DFT results

We ran r²SCAN+D3(BJ)-ATM on orthorhombic SrCa3Te4 [No. 65] and found that its volume is 33.2 Å³ per atom.